First-principles data

With HSE, we obtain for a (11$\bar{2}$0)-cut slab of SrCuAs (film thickness ~8 Å, plane indexed on the ordered lattice, P replacing the outermost As atoms) a theoretical direct band gap of 0.946 eV. Calculations on the (110) surface of Bi$_2$OSF$_2$ in Pmc2$_1$ (10.3 Å thin film) with HISS+SOC yield an E$_{vac}$ − E$_{CBM}$ of 4.45 eV. Calculations on the (100) surface of Mg$_2$SnSiAs$_4$ in I$\bar{4}$ (6.0 Å thin film) with HISS yield an E$_{vac}$ − E$_{CBM}$ of 3.75 eV. Calculations on the (110) surface of CoPt$_5$Ni$_4$ in P4/mmm (5.7 Å thin film) with GGA-PBEsol yield a surface energy per unit area of 2.49 J m-2. Calculations on the Sb$_{\mathrm{In}}$ (q = 0) defect (site 6 of 6) in In$_6$GaP$_6$Sb in Cm (cell size N$_{atoms}$ = 42) with LAK yield a theoretical energy separation between the highest filled and lowest empty states of 0.000 eV. With r²SCAN, we obtain for the F$_{\mathrm{i}}$ (q = 0) defect in SrTiF$_5$ in C2/c (cell size N$_{atoms}$ = 28) a total spin magnetic moment of the cell of 3 μ_B and a largest single-site spin moment (m$_{max}$) of 0.707 μ_B. With r²SCAN, we obtain for BeHg$_4$Se$_3$Te$_2$ in Imm2 an average volume per atom of 29.1 Å³ per atom. Calculations on the (11-20) Na2ThF6 surface in P-31m (d_slab = 8.4 Å) with PET-MAD-S 1.6 (machine-learned potential) yield a surface energy per unit area of 0.55 J m-2.